Relaxed structures from a DFT study of one NO molecule in amorphous SiO2 of low density

They can include metastable forms, forms that only their symmetry keeps from distorting, and reference structures, such as a clean host or a free molecule. Many lattices were held, and may come from another functional. Learned potentials proposed many of the starting structures, and made any amorphous part.

A cell of the film with one added NO (1 N, 73 O and 36 Si atoms, net moment 1 μB), relaxed in r2SCAN+rVV10:
110
Lattice="12.6219 -0.3229 -0.1743 -0.3247 11.9577 0.0603 -0.176 0.0617 12.094" pbc="T T T"
O 9.44 7.747 -0.011
N 12.348 2.97 0.101
Si 10.412 6.434 0.163
O 2.92 3.048 0.409
O 9.645 5.132 0.745
Si 8.999 9.172 0.653
O 4.264 0.301 0.772
O 8.847 0.608 1.028
O 4.863 4.716 1.027
O 12.403 3.604 1.077
O 11.648 6.883 1.084
Si 8.228 4.509 1.154
O 0.004 10.111 1.226
Si 1.379 10.949 1.171
Si 5.986 9.133 1.332
O 7.593 9.038 1.451
Si 3.588 3.885 1.615
O 10.065 9.608 1.772
O 2.692 10.211 1.834
O 8.406 3.058 1.857
O 1.452 0.323 2.038
O 5.29 7.866 2.061
O 5.388 10.462 2.064
Si 3.962 11.226 2.105
O 2.519 4.934 2.172
O 7.614 5.627 2.152
Si 8.943 1.589 2.316
Si 11.558 9.727 2.298
Si 12.322 7.027 2.534
O 1.309 7.189 2.624
O 4.039 2.872 2.792
O 10.465 1.731 2.856
O 11.964 8.454 3.182
O 11.703 11.015 3.249
Si 2.257 6.057 3.292
O 4.064 -0.013 3.467
Si 0.76 0.255 3.515
O 11.684 5.945 3.526
O 8.105 0.96 3.557
O 6.136 4.125 3.587
Si 5.033 7.517 3.63
Si 7.11 5.386 3.653
O 3.658 6.682 3.793
O 0.298 1.702 4.009
Si 5.055 3.057 4.033
Si 11.456 2.005 4.105
O 6.292 6.662 4.197
O 11.742 3.561 4.298
O 5.78 1.673 4.4
O 1.41 5.365 4.499
O 4.978 8.871 4.484
O 8.389 4.991 4.56
O 1.441 11.518 4.641
Si -0.202 5.301 4.747
Si 7.043 0.731 4.75
O 6.267 11.142 4.932
Si 2.989 11.857 4.978
O 4.28 3.569 5.359
O 10.818 1.464 5.513
Si 5.23 10.052 5.545
O 3.289 1.237 5.822
O 3.781 10.733 5.828
Si 8.428 4.587 6.118
O 12.12 5.438 6.084
O 7.545 1.205 6.233
O 9.671 3.637 6.481
O 7.09 3.762 6.514
Si 3.928 2.528 6.557
Si 10.65 2.383 6.839
O 8.454 5.986 6.913
O 5.81 9.448 6.912
Si 6.876 2.32 7.233
O 12.078 3.048 7.242
O 5.275 2.109 7.382
O 2.879 3.24 7.541
Si 12.304 4.645 7.477
O 10.068 1.597 8.13
O 1.183 5.206 8.167
Si 7.79 6.442 8.307
O 7.515 8.038 8.345
Si 6.116 8.871 8.374
O 11.192 5.192 8.491
O 6.362 5.696 8.508
Si 2.544 4.455 8.555
O 3.741 5.533 8.587
O 7.615 2.282 8.677
O 4.944 7.858 8.884
Si 5.018 6.271 9.213
Si 9.098 2.108 9.34
O 6.221 10.097 9.414
O 8.796 5.969 9.462
Si 10.136 5.093 9.693
O 9.673 3.533 9.912
O 2.344 3.838 10.033
O 9.04 1.007 10.527
O 3.202 1.409 10.543
O 4.069 11.079 10.595
O 5.175 6.022 10.815
Si 5.582 10.556 10.819
O 4.833 3.432 10.895
O 10.861 5.882 10.901
Si 3.278 2.945 10.983
Si 3.414 0.069 11.394
O 6.507 11.747 11.438
Si 8.421 0.015 11.656
Si 5.472 4.695 11.702
O 8.746 10.468 11.676
O 1.624 11.372 11.744
O 5.487 9.29 11.84
O 7.049 4.455 11.971

A cell of the film with one added NO (1 N, 73 O and 36 Si atoms, net moment 1 μB), relaxed in r2SCAN+rVV10:
110
Lattice="12.6219 -0.3229 -0.1743 -0.3247 11.9577 0.0603 -0.176 0.0617 12.094" pbc="T T T"
O 9.435 7.745 -0.012
O 12.313 3.04 0.12
Si 10.412 6.435 0.162
O 2.934 3.042 0.407
Si 8.998 9.171 0.655
O 4.266 0.301 0.771
O 9.651 5.131 0.751
O 8.845 0.607 1.03
O 4.875 4.711 1.025
N 12.437 3.61 1.128
O 11.646 6.892 1.081
Si 8.231 4.509 1.153
O 0.003 10.114 1.225
Si 1.378 10.953 1.171
Si 5.986 9.131 1.333
O 7.593 9.039 1.454
Si 3.598 3.883 1.611
O 10.066 9.604 1.772
O 2.691 10.214 1.835
O 8.407 3.057 1.857
O 1.449 0.325 2.04
O 7.614 5.627 2.149
O 5.29 7.864 2.061
O 5.386 10.46 2.065
Si 3.962 11.226 2.105
O 2.525 4.935 2.159
Si 8.942 1.589 2.317
Si 11.559 9.724 2.298
Si 12.323 7.025 2.53
O 1.309 7.184 2.618
O 4.041 2.874 2.793
O 10.466 1.731 2.855
O 11.972 8.452 3.181
O 11.703 11.013 3.25
Si 2.257 6.052 3.284
O 4.063 -0.012 3.466
Si 0.759 0.254 3.517
O 11.684 5.945 3.526
O 8.106 0.961 3.559
O 6.141 4.121 3.588
Si 5.031 7.514 3.63
Si 7.111 5.385 3.651
O 3.657 6.677 3.79
O 0.295 1.698 4.017
Si 5.057 3.057 4.034
Si 11.454 2.003 4.107
O 6.291 6.659 4.197
O 11.735 3.559 4.305
O 5.779 1.671 4.402
O 1.41 5.355 4.488
O 4.976 8.867 4.487
O 8.391 4.992 4.558
O 1.441 11.517 4.641
Si -0.201 5.297 4.743
Si 7.043 0.73 4.752
O 6.268 11.139 4.929
Si 2.989 11.858 4.977
O 4.282 3.57 5.359
O 10.812 1.461 5.514
Si 5.229 10.051 5.544
O 3.288 1.238 5.821
O 3.782 10.735 5.827
Si 8.427 4.586 6.116
O 12.13 5.438 6.081
O 7.541 1.203 6.235
O 9.669 3.637 6.481
O 7.089 3.761 6.511
Si 3.926 2.53 6.556
Si 10.646 2.382 6.839
O 8.453 5.986 6.911
O 5.809 9.45 6.912
Si 6.873 2.32 7.234
O 12.073 3.048 7.246
O 5.272 2.111 7.383
O 2.876 3.242 7.538
Si 12.301 4.645 7.476
O 10.063 1.595 8.129
O 1.178 5.203 8.174
Si 7.787 6.441 8.304
O 7.514 8.038 8.343
Si 6.115 8.871 8.374
O 11.187 5.196 8.486
O 6.357 5.696 8.501
Si 2.542 4.455 8.556
O 3.737 5.536 8.587
O 7.611 2.284 8.678
O 4.943 7.859 8.884
Si 5.017 6.272 9.211
Si 9.095 2.109 9.34
O 6.221 10.096 9.415
O 8.79 5.966 9.461
Si 10.132 5.093 9.69
O 9.674 3.533 9.909
O 2.35 3.835 10.033
O 9.036 1.007 10.527
O 3.21 1.407 10.538
O 4.067 11.072 10.598
O 5.178 6.021 10.812
Si 5.581 10.553 10.82
O 4.842 3.431 10.889
O 10.857 5.883 10.899
Si 3.287 2.943 10.98
Si 3.416 0.068 11.394
O 6.504 11.745 11.439
Si 8.419 0.015 11.657
Si 5.48 4.694 11.697
O 8.745 10.467 11.678
O 1.622 11.38 11.745
O 5.489 9.286 11.841
O 7.058 4.457 11.966

A cell of the film with one added NO (1 N, 73 O and 36 Si atoms, net moment 1 μB), relaxed in r2SCAN+rVV10:
110
Lattice="12.6219 -0.3229 -0.1743 -0.3247 11.9577 0.0603 -0.176 0.0617 12.094" pbc="T T T"
O 9.435 7.724 -0.024
O 12.249 2.928 0.123
Si 10.412 6.414 0.15
O 2.929 3.024 0.393
Si 8.997 9.15 0.642
O 9.651 5.11 0.741
O 4.263 0.282 0.757
O 8.844 0.587 1.018
O 4.872 4.692 1.011
N 12.402 3.597 1.064
Si 8.229 4.489 1.141
O 11.646 6.872 1.068
O 0.002 10.093 1.213
Si 1.376 10.932 1.158
Si 5.984 9.112 1.321
O 7.591 9.018 1.441
Si 3.595 3.863 1.598
O 8.405 3.037 1.843
O 10.064 9.581 1.761
O 2.689 10.195 1.822
O 1.446 0.305 2.026
O 5.287 7.846 2.05
O 2.524 4.914 2.15
O 7.613 5.607 2.137
O 5.385 10.441 2.052
Si 3.961 11.207 2.091
Si 8.94 1.57 2.305
Si 11.558 9.703 2.287
Si 12.324 7.005 2.518
O 1.31 7.164 2.607
O 10.463 1.713 2.844
O 4.041 2.852 2.777
O 11.971 8.431 3.169
O 11.701 10.992 3.237
Si 2.257 6.032 3.274
O 4.061 -0.031 3.452
Si 0.756 0.234 3.503
O 8.104 0.942 3.547
O 11.685 5.922 3.511
O 6.138 4.103 3.574
Si 7.11 5.366 3.638
Si 5.03 7.495 3.619
O 3.657 6.657 3.78
O 0.293 1.679 4.001
Si 5.055 3.038 4.02
Si 11.452 1.984 4.095
O 6.291 6.641 4.184
O 11.735 3.539 4.295
O 5.777 1.652 4.389
O 8.389 4.972 4.545
O 1.41 5.337 4.479
O 4.974 8.848 4.475
O 1.439 11.497 4.627
Si 7.04 0.711 4.739
Si -0.202 5.278 4.732
O 6.266 11.12 4.916
Si 2.987 11.839 4.963
O 4.279 3.551 5.344
O 10.813 1.44 5.503
Si 5.227 10.032 5.532
O 3.285 1.219 5.806
O 3.779 10.716 5.814
Si 8.425 4.566 6.104
O 12.127 5.419 6.069
O 7.538 1.183 6.223
Si 3.922 2.511 6.542
O 9.667 3.616 6.468
O 7.087 3.741 6.498
Si 10.645 2.362 6.827
O 8.453 5.966 6.899
O 5.806 9.432 6.9
Si 6.87 2.301 7.221
O 12.071 3.029 7.234
O 5.269 2.093 7.369
O 2.871 3.224 7.522
Si 12.299 4.627 7.464
O 10.061 1.575 8.117
O 1.175 5.185 8.164
Si 7.786 6.423 8.291
O 7.512 8.019 8.328
Si 6.113 8.851 8.361
Si 2.54 4.437 8.541
O 11.183 5.176 8.473
O 6.357 5.677 8.488
O 3.736 5.516 8.569
O 7.608 2.264 8.665
O 4.942 7.839 8.871
Si 5.015 6.252 9.197
Si 9.092 2.089 9.328
O 8.789 5.95 9.449
O 6.22 10.076 9.403
Si 10.129 5.074 9.677
O 9.669 3.514 9.896
O 2.35 3.817 10.019
O 9.034 0.988 10.515
O 3.207 1.387 10.525
O 4.066 11.052 10.585
O 5.174 5.999 10.798
Si 5.579 10.533 10.808
O 4.841 3.409 10.877
O 10.855 5.86 10.887
Si 3.285 2.923 10.967
Si 3.413 0.048 11.38
O 6.503 11.724 11.428
Si 8.418 -0.005 11.645
Si 5.478 4.674 11.684
O 8.744 10.447 11.667
O 1.62 11.359 11.732
O 5.487 9.266 11.829
O 7.057 4.438 11.953

A cell of the film with one added NO (1 N, 73 O and 36 Si atoms, net moment 1 μB), relaxed in r2SCAN+rVV10:
110
Lattice="12.6219 -0.3229 -0.1743 -0.3247 11.9577 0.0603 -0.176 0.0617 12.094" pbc="T T T"
O 9.441 7.728 -0.025
N 12.343 2.857 0.105
Si 10.412 6.414 0.147
O 2.917 3.031 0.395
Si 8.998 9.153 0.64
O 9.644 5.113 0.731
O 4.259 0.282 0.759
O 8.845 0.589 1.018
O 12.373 3.546 1.044
O 4.863 4.696 1.01
Si 8.227 4.489 1.139
O 11.651 6.86 1.067
O 0.004 10.084 1.219
Si 1.378 10.925 1.161
Si 5.984 9.115 1.32
O 7.592 9.018 1.437
Si 3.587 3.867 1.599
O 8.407 3.039 1.844
O 10.063 9.588 1.76
O 2.693 10.191 1.826
O 1.448 0.298 2.028
O 5.287 7.85 2.049
O 7.611 5.608 2.136
O 5.388 10.446 2.052
Si 3.962 11.208 2.093
O 2.519 4.917 2.158
Si 8.941 1.571 2.305
Si 11.556 9.7 2.289
Si 12.322 7.002 2.518
O 1.309 7.17 2.613
O 10.463 1.71 2.847
O 4.038 2.854 2.776
O 11.959 8.425 3.171
O 11.703 10.987 3.242
Si 2.258 6.038 3.279
O 4.061 -0.031 3.454
Si 0.758 0.23 3.505
O 8.102 0.945 3.546
O 11.686 5.914 3.507
O 6.136 4.106 3.574
Si 7.109 5.368 3.638
Si 5.032 7.499 3.618
O 3.658 6.663 3.782
O 0.295 1.676 3.998
Si 5.053 3.04 4.018
Si 11.455 1.981 4.095
O 6.292 6.644 4.183
O 11.746 3.536 4.291
O 5.776 1.655 4.389
O 8.389 4.975 4.545
O 1.413 5.345 4.487
O 4.977 8.852 4.474
O 1.441 11.496 4.63
Si 7.04 0.714 4.739
Si -0.2 5.277 4.734
O 6.267 11.124 4.919
Si 2.988 11.84 4.966
O 4.276 3.553 5.342
O 10.816 1.441 5.504
Si 5.229 10.035 5.533
O 3.286 1.22 5.807
O 3.782 10.718 5.817
Si 8.426 4.569 6.103
O 12.122 5.42 6.069
O 7.538 1.188 6.223
Si 3.922 2.514 6.541
O 9.668 3.616 6.464
O 7.088 3.745 6.498
Si 10.645 2.364 6.827
O 8.455 5.968 6.9
O 5.808 9.432 6.9
Si 6.87 2.305 7.221
O 12.072 3.031 7.235
O 5.269 2.098 7.369
O 2.869 3.226 7.521
Si 12.297 4.628 7.463
O 10.061 1.578 8.117
O 1.175 5.189 8.161
Si 7.786 6.424 8.292
O 7.513 8.02 8.33
Si 6.114 8.853 8.362
Si 2.538 4.439 8.54
O 11.181 5.178 8.471
O 6.357 5.678 8.486
O 3.736 5.518 8.568
O 7.608 2.268 8.665
O 4.942 7.84 8.872
Si 5.015 6.252 9.196
Si 9.092 2.091 9.328
O 6.218 10.079 9.403
O 8.788 5.951 9.45
Si 10.129 5.076 9.677
O 9.67 3.516 9.897
O 2.346 3.82 10.017
O 9.034 0.991 10.516
O 3.193 1.388 10.531
O 4.066 11.06 10.583
O 5.173 5.997 10.796
Si 5.579 10.538 10.807
O 4.832 3.406 10.882
O 10.858 5.862 10.885
Si 3.275 2.925 10.969
Si 3.409 0.048 11.382
O 6.503 11.728 11.427
Si 8.418 -0.003 11.645
Si 5.472 4.672 11.685
O 8.744 10.45 11.665
O 1.619 11.35 11.734
O 5.484 9.271 11.828
O 7.049 4.433 11.955

A cell of the film with one added NO (1 N, 73 O and 36 Si atoms, net moment 1 μB), relaxed in r2SCAN+rVV10:
110
Lattice="12.6219 -0.3229 -0.1743 -0.3247 11.9577 0.0603 -0.176 0.0617 12.094" pbc="T T T"
O 9.446 7.75 -0.015
Si 10.408 6.43 0.15
O 2.907 3.054 0.402
Si 8.995 9.175 0.645
O 9.636 5.131 0.73
O 4.258 0.299 0.772
O 8.841 0.609 1.027
O 4.844 4.73 1.014
Si 8.223 4.504 1.149
O 11.659 6.858 1.065
O 0.008 10.08 1.239
Si 1.382 10.92 1.176
Si 5.98 9.138 1.331
O 7.588 9.035 1.439
Si 3.576 3.889 1.606
O 10.059 9.617 1.763
O 2.705 10.199 1.839
O 8.411 3.059 1.862
O 1.447 0.291 2.046
O 7.612 5.629 2.142
O 5.28 7.874 2.06
O 5.395 10.471 2.066
Si 3.964 11.227 2.107
O 2.506 4.924 2.189
Si 8.945 1.589 2.316
Si 11.55 9.707 2.302
Si 12.315 7.008 2.523
O 1.304 7.188 2.627
O 4.045 2.869 2.771
O 10.47 1.722 2.854
O 11.929 8.422 3.179
Si 2.255 6.058 3.298
O 11.704 10.986 3.264
O 4.06 -0.013 3.468
Si 0.76 0.227 3.523
O 11.682 5.911 3.504
O 8.109 0.963 3.559
O 6.134 4.128 3.578
Si 7.107 5.39 3.643
Si 5.029 7.523 3.63
O 3.655 6.687 3.793
O 0.295 1.673 4.017
Si 5.053 3.058 4.017
Si 11.458 1.987 4.107
O 6.29 6.667 4.189
O 11.764 3.539 4.295
O 5.778 1.675 4.391
O 1.412 5.377 4.514
O 4.975 8.875 4.488
O 8.386 4.999 4.552
Si 7.041 0.735 4.747
Si -0.201 5.289 4.744
O 1.444 11.498 4.65
O 6.27 11.143 4.928
Si 2.989 11.858 4.981
O 4.271 3.572 5.338
O 10.811 1.455 5.515
Si 5.232 10.056 5.547
O 3.277 1.244 5.815
O 3.788 10.744 5.836
Si 8.421 4.589 6.108
O 12.103 5.433 6.074
O 7.531 1.21 6.233
Si 3.913 2.541 6.543
O 9.661 3.633 6.466
O 7.081 3.767 6.502
Si 10.635 2.38 6.836
O 8.451 5.986 6.91
O 5.812 9.453 6.913
Si 6.86 2.329 7.227
O 12.059 3.048 7.249
O 5.259 2.125 7.373
O 2.863 3.264 7.518
Si 12.282 4.647 7.472
O 10.046 1.594 8.123
O 1.158 5.212 8.172
Si 7.771 6.439 8.297
O 7.505 8.037 8.346
Si 6.109 8.873 8.377
Si 2.524 4.463 8.55
O 11.16 5.2 8.472
O 6.335 5.701 8.473
O 3.715 5.547 8.597
O 7.596 2.293 8.672
O 4.932 7.865 8.887
Si 5.005 6.276 9.206
Si 9.079 2.109 9.334
O 6.214 10.098 9.418
O 8.762 5.956 9.462
Si 10.111 5.093 9.681
O 9.665 3.53 9.904
O 2.324 3.825 10.017
O 9.019 1.008 10.521
O 3.188 1.407 10.545
O 4.056 11.078 10.594
O 5.197 6.023 10.803
Si 5.568 10.557 10.82
O 4.815 3.438 10.884
O 10.848 5.885 10.881
Si 3.261 2.946 10.978
Si 3.402 0.067 11.397
O 6.493 11.744 11.445
N 1.975 8.05 11.512
Si 8.409 0.017 11.655
Si 5.463 4.694 11.695
O 2.387 6.976 11.702
O 8.737 10.47 11.669
O 5.465 9.29 11.842
O 1.615 11.366 11.752
O 7.037 4.435 11.974

A cell of the film with one added NO (1 N, 73 O and 36 Si atoms, net moment 1 μB), relaxed in r2SCAN+rVV10:
110
Lattice="12.6219 -0.3229 -0.1743 -0.3247 11.9577 0.0603 -0.176 0.0617 12.094" pbc="T T T"
O 9.446 7.75 -0.02
Si 10.406 6.428 0.147
O 2.906 3.052 0.4
Si 8.997 9.174 0.641
O 9.632 5.13 0.725
O 4.258 0.296 0.772
O 8.839 0.606 1.025
O 4.843 4.728 1.016
Si 8.22 4.504 1.147
O 11.655 6.856 1.064
O 0.013 10.074 1.24
Si 1.384 10.921 1.177
Si 5.984 9.134 1.329
O 7.591 9.034 1.438
Si 3.573 3.888 1.605
O 10.062 9.618 1.755
O 2.705 10.196 1.838
O 8.41 3.058 1.858
O 1.447 0.292 2.046
O 7.611 5.628 2.142
O 5.286 7.87 2.058
O 5.396 10.467 2.064
Si 3.965 11.223 2.106
O 2.499 4.921 2.186
Si 8.943 1.588 2.313
Si 11.551 9.705 2.299
Si 12.308 7.005 2.524
O 1.298 7.187 2.626
O 4.041 2.868 2.77
O 10.468 1.72 2.853
O 11.923 8.419 3.179
Si 2.251 6.057 3.294
O 11.704 10.983 3.262
O 4.06 -0.018 3.467
Si 0.759 0.225 3.523
O 11.677 5.907 3.504
O 8.107 0.962 3.557
O 6.135 4.123 3.575
Si 7.105 5.387 3.643
Si 5.027 7.519 3.627
O 3.652 6.685 3.786
O 0.293 1.671 4.017
Si 5.051 3.055 4.015
Si 11.456 1.984 4.106
O 6.285 6.661 4.19
O 11.764 3.536 4.295
O 5.775 1.671 4.389
O 1.41 5.377 4.511
O 4.973 8.872 4.484
O 8.384 4.997 4.552
O 1.444 11.495 4.649
Si 7.038 0.732 4.745
Si -0.203 5.287 4.743
O 6.27 11.14 4.926
Si 2.989 11.855 4.98
O 4.271 3.57 5.336
O 10.809 1.453 5.514
Si 5.231 10.053 5.544
O 3.277 1.241 5.813
O 3.788 10.741 5.835
Si 8.419 4.587 6.108
O 12.1 5.431 6.073
O 7.528 1.207 6.231
Si 3.913 2.539 6.54
O 9.659 3.63 6.465
O 7.079 3.765 6.501
Si 10.634 2.378 6.835
O 8.449 5.983 6.911
O 5.811 9.448 6.91
Si 6.858 2.327 7.225
O 12.058 3.046 7.248
O 5.257 2.122 7.372
O 2.861 3.261 7.514
Si 12.281 4.646 7.47
O 10.045 1.592 8.122
O 1.157 5.211 8.168
Si 7.77 6.437 8.299
O 7.503 8.034 8.346
Si 6.106 8.87 8.374
Si 2.521 4.459 8.548
O 11.159 5.198 8.471
O 6.336 5.697 8.477
O 3.715 5.541 8.597
O 7.595 2.29 8.671
O 4.929 7.862 8.882
Si 5.004 6.272 9.205
Si 9.078 2.108 9.333
O 6.211 10.095 9.415
O 8.763 5.957 9.463
Si 10.112 5.091 9.68
O 9.663 3.529 9.901
O 2.319 3.816 10.012
O 9.018 1.008 10.52
O 3.192 1.404 10.545
O 4.054 11.071 10.595
O 5.193 6.027 10.804
Si 5.568 10.553 10.818
O 4.811 3.442 10.882
O 10.849 5.883 10.88
Si 3.259 2.945 10.975
Si 3.404 0.064 11.397
O 6.492 11.743 11.441
O 1.994 8.14 11.557
Si 8.407 0.016 11.653
Si 5.459 4.696 11.696
O 8.735 10.469 11.665
N 2.502 7.127 11.829
O 5.471 9.286 11.839
O 1.616 11.365 11.752
O 7.032 4.437 11.973

A cell of the film with one added NO (1 N, 73 O and 36 Si atoms, net moment 1 μB), relaxed in r2SCAN+rVV10:
110
Lattice="12.6219 -0.3229 -0.1743 -0.3247 11.9577 0.0603 -0.176 0.0617 12.094" pbc="T T T"
O 9.448 7.748 -0.008
Si 10.416 6.431 0.163
O 2.928 3.042 0.406
Si 9.001 9.173 0.654
O 4.266 0.3 0.772
O 9.648 5.133 0.75
O 8.845 0.608 1.031
O 4.861 4.719 1.022
O 11.659 6.87 1.081
Si 8.229 4.51 1.154
O 0.004 10.112 1.225
Si 1.38 10.949 1.173
Si 5.988 9.13 1.334
O 7.595 9.035 1.452
Si 3.587 3.885 1.61
O 10.065 9.611 1.773
O 2.694 10.211 1.833
O 8.405 3.059 1.859
O 1.45 0.32 2.042
O 5.291 7.866 2.065
O 5.39 10.46 2.065
Si 3.965 11.225 2.104
O 2.516 4.932 2.172
O 7.614 5.63 2.15
Si 8.944 1.592 2.317
Si 11.558 9.725 2.298
Si 12.328 7.024 2.533
O 1.315 7.19 2.63
O 4.042 2.874 2.787
O 10.467 1.731 2.859
O 11.965 8.45 3.178
Si 2.262 6.054 3.294
O 11.704 11.01 3.253
O 4.064 -0.014 3.466
Si 0.761 0.25 3.519
O 11.691 5.942 3.528
O 8.107 0.965 3.56
O 6.139 4.127 3.587
Si 5.035 7.516 3.634
Si 7.112 5.388 3.652
O 3.663 6.677 3.796
O 0.297 1.695 4.017
Si 5.056 3.06 4.029
Si 11.456 2.001 4.109
O 6.297 6.664 4.2
O 11.75 3.557 4.295
O 5.778 1.675 4.4
O 1.416 5.364 4.504
O 4.976 8.87 4.489
O 8.392 4.993 4.558
O 1.444 11.513 4.642
Si -0.196 5.297 4.749
Si 7.042 0.734 4.75
O 6.269 11.142 4.927
Si 2.99 11.859 4.978
O 4.278 3.574 5.352
O 10.818 1.462 5.518
Si 5.231 10.055 5.546
O 3.285 1.243 5.815
O 3.785 10.74 5.83
Si 8.427 4.586 6.116
O 12.122 5.433 6.085
O 7.536 1.205 6.236
O 9.668 3.634 6.478
O 7.088 3.763 6.509
Si 3.92 2.536 6.55
Si 10.644 2.382 6.843
O 8.456 5.984 6.914
O 5.812 9.456 6.914
Si 6.867 2.324 7.231
O 12.069 3.047 7.258
O 5.266 2.118 7.38
O 2.867 3.252 7.527
Si 12.295 4.646 7.482
O 10.059 1.595 8.132
O 1.171 5.207 8.182
Si 7.783 6.441 8.304
O 7.513 8.038 8.342
Si 6.115 8.873 8.374
O 11.176 5.199 8.485
O 6.352 5.698 8.495
Si 2.538 4.459 8.553
O 3.731 5.542 8.582
O 7.604 2.288 8.676
O 4.942 7.862 8.883
Si 5.013 6.274 9.208
Si 9.085 2.11 9.341
O 6.222 10.096 9.418
O 8.781 5.966 9.466
Si 10.124 5.095 9.691
O 9.671 3.532 9.908
O 2.351 3.834 10.027
N -0.112 1.267 10.217
O 9.029 1.008 10.527
O 3.208 1.407 10.539
O 4.066 11.07 10.6
O 5.175 6.021 10.809
Si 5.58 10.552 10.822
O 12.387 1.708 10.917
O 4.838 3.431 10.891
O 10.855 5.881 10.897
Si 3.283 2.944 10.981
Si 3.417 0.069 11.395
O 6.502 11.744 11.444
Si 8.417 0.015 11.659
Si 5.473 4.696 11.699
O 8.745 10.469 11.678
O 1.619 11.385 11.747
O 5.488 9.284 11.842
O 7.051 4.458 11.97

A cell of the film with one added NO (1 N, 73 O and 36 Si atoms, net moment 1 μB), relaxed in r2SCAN+rVV10:
110
Lattice="12.6219 -0.3229 -0.1743 -0.3247 11.9577 0.0603 -0.176 0.0617 12.094" pbc="T T T"
O 9.444 7.754 0.006
Si 10.41 6.436 0.177
O 2.921 3.048 0.423
Si 8.997 9.178 0.668
O 4.263 0.303 0.787
O 9.639 5.138 0.763
O 8.841 0.615 1.044
O 4.853 4.726 1.04
O 11.652 6.876 1.096
Si 8.221 4.516 1.169
O 0.002 10.117 1.239
Si 1.379 10.953 1.187
Si 5.985 9.137 1.347
O 7.593 9.041 1.467
Si 3.579 3.891 1.628
O 10.062 9.618 1.785
O 8.397 3.064 1.874
O 2.692 10.214 1.852
O 1.45 0.324 2.056
O 5.287 7.872 2.077
O 5.388 10.467 2.079
Si 3.962 11.23 2.121
O 2.508 4.938 2.188
O 7.608 5.636 2.165
Si 8.939 1.598 2.331
Si 11.555 9.732 2.311
Si 12.322 7.031 2.547
O 1.309 7.197 2.643
O 4.033 2.88 2.805
O 10.463 1.74 2.869
O 11.96 8.457 3.192
Si 2.256 6.062 3.308
O 11.701 11.017 3.265
O 4.061 -0.009 3.482
Si 0.758 0.257 3.531
O 11.686 5.949 3.542
O 8.104 0.969 3.574
O 6.128 4.138 3.602
Si 5.03 7.524 3.646
Si 7.105 5.396 3.667
O 3.659 6.684 3.808
O 0.294 1.702 4.026
Si 5.049 3.067 4.045
Si 11.453 2.008 4.119
O 6.292 6.674 4.214
O 11.749 3.564 4.306
O 5.776 1.683 4.412
O 1.412 5.376 4.521
O 4.97 8.879 4.5
O 8.383 4.998 4.574
O 1.438 11.52 4.656
Si 7.038 0.74 4.764
Si -0.201 5.305 4.764
O 6.262 11.15 4.943
Si 2.985 11.864 4.992
O 4.274 3.579 5.371
O 10.814 1.469 5.527
Si 5.225 10.061 5.559
O 3.281 1.247 5.83
O 3.778 10.744 5.846
Si 8.42 4.591 6.131
O 12.116 5.441 6.099
O 7.532 1.211 6.25
O 9.665 3.642 6.487
O 7.083 3.766 6.529
Si 3.917 2.539 6.567
Si 10.638 2.387 6.853
O 8.447 5.989 6.93
O 5.805 9.458 6.926
Si 6.864 2.326 7.25
O 12.062 3.054 7.268
O 5.262 2.119 7.396
O 2.864 3.252 7.547
Si 12.289 4.652 7.494
O 10.043 1.598 8.135
O 1.166 5.209 8.193
Si 7.777 6.446 8.321
O 7.505 8.042 8.356
Si 6.108 8.877 8.387
O 11.172 5.205 8.5
O 6.347 5.702 8.517
Si 2.531 4.459 8.57
O 3.725 5.54 8.612
O 7.598 2.287 8.696
O 4.934 7.866 8.895
Si 5.007 6.279 9.229
O 0.267 1.007 9.434
Si 9.085 2.114 9.353
O 6.217 10.101 9.429
O 8.779 5.976 9.481
Si 10.119 5.1 9.705
O 9.659 3.54 9.918
O 2.33 3.824 10.041
N -0.065 1.696 10.312
O 9.033 1.01 10.539
O 3.213 1.411 10.556
O 4.064 11.075 10.613
O 5.171 6.036 10.831
Si 5.578 10.557 10.834
O 4.824 3.449 10.902
O 10.851 5.885 10.912
Si 3.274 2.948 10.998
Si 3.414 0.071 11.41
O 6.501 11.75 11.454
Si 8.415 0.022 11.672
Si 5.464 4.707 11.717
O 8.743 10.474 11.691
O 1.622 11.378 11.761
O 5.488 9.291 11.855
O 7.041 4.463 11.986
